DFT-r2SCAN run on In1 N4 P1 Zn2 (Pmn2₁, No. 31), (010) slab, terminated by Zn₂N₂ over N finished: Δz of surface N (positive away from the slab center) = -0.03 Å, Δz of surface Zn (positive away from the slab center) = -0.27 Å
r2SCAN+U run on Cu1 Ni1 O2 (C2/m, No. 12), (100) slab, terminated by O over CuNi finished: unoccupied surface-state depth (Ec − Ess) = 0.27 eV, scalar surface stress ½ Tr f (positive if tensile) = 1.3 N/m
r2SCAN+rVV10 run on Ca2 Ir1 La1 (Amm2, No. 38) finished: E_f = -0.34 eV atom⁻¹
r2SCAN with HSE06 band edges run on Cu2CdSnSe2S2 (C2), Cd vacancy, in the growth that favours it most finished: defect formation energy E^f for a mid-gap Fermi level = 1.42 eV
r2SCAN+rVV10 with HSE06 band edges run on ordered Mg₀.₅Hg₀.₅Te (I4̄2d, No. 122), Li-on-Mg substitution, defect formation energy minimized over growth conditions finished: defect formation energy ΔHD,q (q = +1, EF = EV) = 0.66 eV, defect formation energy ΔHD,q (q = -1, EF = EV) = 1.07 eV
r2SCAN with HSE06 band edges run on Ag1 Ca1 S3 Sc1 (P2₁/m, No. 11), Ag-on-Ca antisite finished: (0/-1) CTL above the VBM = 0.02 eV, (0/-1) CTL below the CBM = 1.54 eV
r2SCAN with HSE06 band edges run on Be3 O4 Sr1 (P6̄2c, No. 190), Sr monovacancy, defect formation energy minimized over growth conditions (remark: further charges may be stable) finished: defect formation energy ΔHD,q (q = -1, EF = EV) = 5.14 eV, defect formation energy ΔHD,q (q = -2, EF = EV) = 7.23 eV
r2SCAN+rVV10 run on As2 Cu1 In3 Se2 (P4̄m2, No. 115), (100) slab, terminated by CuInAsSe over In₂AsSe finished: work function φ = 4.87 eV
r2SCAN+rVV10 run on As4 Ba2 Sr1 (Fdd2, No. 43), (101) slab, terminated by As over As and 2 Ba finished: work function φ = 3.24 eV
r2SCAN+rVV10 run on N1 Sr2 (R3̄m, No. 166), (0001) slab, terminated by Sr over N finished: work function φ = 3.39 eV
DFT-HSE06 run on Li7NbO6 (R3), (11-23) surface, ending in Li over Li and Li, from the bulk band edges finished: EA = 0.23 eV
r2SCAN+rVV10 run on As1 S3 Sc1 (Pnma, No. 62), (101) slab, terminated by As over S and S finished: surface formation energy = 0.30 J m-2
DFT-r2SCAN run on Lu1 Sb1 Zr1 (I4/mmm, No. 139), (110) slab, terminated by half a plane of Zr over LuSb finished: work function φ = 3.51 eV
DFT-r2SCAN run on La2 Ni3 (Cmce, No. 64), (001) slab, terminated by half a plane of La over Ni finished: work function φ = 2.92 eV
DFT-r2SCAN run on CoB (Pnma), dilute O solute on B's site finished: dissolution enthalpy under solute-saturated conditions = 6.10 eV, change in volume on solute incorporation = 4.9 Å³ per solute atom
r2SCAN+rVV10 run on Sm1 Te2 (P4/nmm, No. 129), (001) slab, terminated by Te over Sm finished: Δz of surface Te (positive away from the slab center) = 0.09 Å
r2SCAN+rVV10 run on ordered Mg₀.₅Zn₀.₅Se (P4̄m2, No. 115), (001) slab, terminated by half a plane of Zn over Se finished: surface formation energy = 0.66 J m-2
r2SCAN+rVV10 run on patronite VS₄, S–V antisite pair, charge: 0 (remark: ends as another defect, in which an exchanged atom lies far from the site that it was given) finished: formation energy of a pair of neighbouring anti-site defects = 3.93 eV
DFT-r2SCAN run on Sr3Mn2WO9 (P-3m1) finished: manganese site moment = 3.34 Bohr magnetons, tungsten site moment = 0.04 Bohr magnetons
r2SCAN+U run on O10 Sr1 V4 (P1̄, No. 2), (010) slab, terminated by VO₂ over O finished: Δz of surface O (positive away from the slab center) = 0.33 Å, Δz of surface V (positive away from the slab center) = -0.14 Å
r2SCAN with HSE06 band edges run on ZnRh₂O₄ spinel, F-on-O substitution finished: number of singly occupied orbitals in the +1 charge state = 0.00, number of singly occupied orbitals in the 0 charge state = 1, number of singly occupied orbitals in the -1 charge state = 0.00
DD-RSH-CAM run on GaAl3O6 (P-1), interstitial H finished: (+1/-1) CTL above the VBM = 5.74 eV, (+1/-1) CTL below the CBM = 2.06 eV
r2SCAN with HSE06 band edges run on Mg3Nb6O11 (P-3m1), interstitial H, in the growth that favours it most (remark: further charges may be stable) finished: defect formation energy ΔHD,q (q = +1, EF = EV) = -0.42 eV, defect formation energy ΔHD,q (q = -1, EF = EV) = 1.95 eV
DFT-HSE06 run on ordered AgAlSe₁.₅S₀.₅ (C2, No. 5), (110) slab, terminated by Ag over Se, from the bulk band edges finished: VBM depth below vacuum = 6.22 eV